{"formula": "ordered Hg0.2Zn0.8Te", "sg": "Imm2", "case": "(100) surface, t_film = 6.5 Å", "xc": "hybrid DFT (HSE06)", "surface energy [J/m2]": 0.26}
{"formula": "ScNi9Ge2", "sg": "P4/mmm", "case": "substitutional Si on the Ge site (Si_Ge), substituted fraction x = 1/8", "xc": "DFT (r2SCAN)", "density of states within about 0.4 eV of the Fermi level [states/eV per atom]": 0.746}
{"formula": "K2H2FeOF5", "sg": "C2/c", "case": "substitutional Sr on the K site (Sr_K), substituted fraction x = 1/8", "xc": "DFT (r2SCAN)", "net spin moment of the cell [μB]": 19, "largest spin moment on one atom [μB]": 4.058}
{"formula": "Hf3Nb4C2N5", "sg": "Cm", "case": "neutral vacancy on the Hf sublattice (V_Hf) (site 2 of 3), supercell size: 42 atoms", "xc": "DFT (PBEsol)", "density of states within about 0.4 eV of the Fermi level [states/eV per atom]": 0.328}
{"formula": "ordered YTe0.5Se0.5", "sg": "P63/mmc", "case": "(11-20) surface, t_film = 10.2 Å", "xc": "DFT (PBEsol)", "work function [eV]": 2.96}
{"formula": "Ca3AuSn3Ge2", "sg": "P-62m", "xc": "PET-OMAD-S (machine-learned potential)", "volume [Å³/atom]": 23.9}
{"formula": "InAl3N3P", "sg": "Pm", "case": "substitutional As on the P site (As_P), substituted fraction x = 1/4", "xc": "HSEsol", "computed widest gap near the Fermi level [eV]": 0.362, "computed gap between filled and empty levels [eV]": 0.362}
{"formula": "PbZrO3", "sg": "P21/c", "case": "neutral O vacancy (next to 3 Zr), 40-atom cell, from the pure elements", "xc": "DFT (r2SCAN)", "formation energy [eV]": 6.46}
{"formula": "GaNbO4", "sg": "C2/m", "case": "substitutional Pb on the Ga site (Pb_Ga), substituted fraction x = 1/6", "xc": "DFT (PBEsol)", "net spin moment of the cell [μB]": 1, "largest spin moment on one atom [μB]": 0.175}
{"formula": "KNaMoO2F4", "sg": "P4/nmm", "case": "(100) surface, 12.0 Å film", "xc": "BEEF-vdW", "remark": "doubtful: the cells may differ in a second way, such as a distortion that only some of them made, so their differences needn't come from the stated change", "ionization energy [eV]": 7.32}
{"formula": "PdV2S2Se4", "sg": "C2/m", "case": "sheet, 2 layers", "xc": "rVV10", "computed band gap [eV]": 0.00}
{"formula": "Ta2Ni3Ge", "sg": "P63/mmc", "xc": "hybrid DFT (HSE06)", "remark": "doubtful: it includes the strain energy of another functional's geometry", "formation energy [eV/atom]": -0.28}